DFT results

Ga4BN2As3 (space group R3m) by PET-OMAD-S (machine-learned potential) → formation enthalpy 0.24 eV per atom
Ba3ZrTi2O9 (space group Amm2), (001) plane strained biaxially by +1%, remaining dimensions unchanged by AK13 → calculated E_gap 2.54 eV
AgMnTe2 (space group Cm) by DFT-LDA → calculated E_gap 0.00 eV
UAs (space group P63/mmc), started as NiAs type by DFT (PBEsol) → lowest q = 0 optical phonon frequency ν_opt (minus sign if imaginary) 92.23 1/cm
SrIr2B2 (space group Fddd), under biaxial strain of +1.5% in the (001) plane by r2SCAN meta-GGA → density of states N(E) averaged over approximately E_F ± 0.2 eV 0.172 states/eV per atom, E_strain 5.462 meV per atom, mean in-plane stress (negative in compression) 3.738 GPa
Sc5Bi4Se (space group I4/mmm) by BEEF-vdW → V/N 26.6 Å³/atom
Sr2Mo2CP2 (space group C2/m) by DFT (PBEsol) → density of states N(E) averaged over approximately E_F ± 0.2 eV 0.649 states/eV per atom
CoV2Si2 (space group P4/mbm) by SevenNet-0 (machine-learned potential) (remark: without LO-TO splitting) → maximum zone-center phonon frequency (no LO-TO splitting) 422 1/cm
K2TeBrCl5 (space group I4mm), +1.2% uniaxial strain parallel to [100] by DFT (PBEsol) → V/N 29.1 Å³/atom
LuNi2Si3 (space group I4/mmm), on the lattice of ScNi2Si3 by DFT (PBEsol) → density of states N(E) averaged over approximately E_F ± 0.4 eV 0.451 states/eV per atom
TaMoCo5Pt (space group P4/mmm), at the lattice parameters of TaMoCo5Ni by r2SCAN meta-GGA → density of states N(E) averaged over approximately E_F ± 0.2 eV 0.332 states/eV per atom, electron spin polarization in an energy window around E_F -44.77 %, largest single-site spin moment (m_max) 0.543 μB
Hf4NbWN6 (space group Amm2) by PET-OMat-S (machine-learned potential) (remark: without LO-TO splitting) → maximum zone-center phonon frequency (no LO-TO splitting) 640 1/cm
C8H5ClN4 (space group P-1) by HSE06+D3(BJ) → calculated E_gap 3.87 eV
MoSn2 (space group Fddd) by PET-OMat-S (machine-learned potential) → V/N 21.2 Å³/atom
Mn3ZnGe2 (space group P6/mmm), on the lattice of Mn3SnGe2 by HSE06 hybrid DFT → calculated E_gap 0.00 eV
Sc3Au2Si4 (space group C2/m) by SevenNet-l3i5 (machine-learned potential) → lowest q = 0 optical phonon frequency ν_opt (minus sign if imaginary) -27.83 1/cm
monoclinic Ba2BiTaO6, -1% uniaxial strain parallel to [100] by DFT (PBEsol) → E_strain 0.885 meV per atom, uniaxial tensile stress (negative in compression) -1.687 GPa
GaB4N3P2 (space group R3m) by GFN1-xTB (tight binding) → V/N 9.6 Å³/atom
coesite (SiO2), under biaxial strain of -1.6% in the (010) plane by DSH → calculated E_gap 10.26 eV [experiment: unstrained SiO2 (phase not stated): band gap 9.0 eV (indirect)]
InAl3SbAs3 (space group Pmm2) by HSE06 hybrid DFT → V/N 25.7 Å³/atom
TaTiWMo5 (space group I4mm) by r2SCAN meta-GGA → density 11.66 g/cc, average distance from each atom to its closest neighbor 2.732 Å, unit-cell parameter a 4.480 Å, lattice parameter c 12.66 Å, average nearest-neighbor distance at the 8-coordinate W site 2.739 Å
LiGaSe2 (space group I-42d) by r2SCAN meta-GGA → hole effective mass (harmonic mean over directions) 0.491 mₑ
CuMnO2 (space group P-1), +2% uniaxial strain parallel to [100] by vdW-DF2 → net magnetization 0.00 μ_B/atom
ScKS2O8 (space group C2/m) by HSE06+BSE → electron–hole binding energy of the lowest direct excitonic state 1.815 eV, energy of the first bright exciton 4.819 eV, optical absorption threshold at 10 per micron 4.834 eV, reflectivity at 589 nm 6.243 %, real part of the complex refractive index at 589 nm 1.666 [experiment: ScKS2O8 (phase not stated): refractive index 1.528 (single crystal, at 589 nm, in the basal plane, crystals regarded as uniaxial positive)]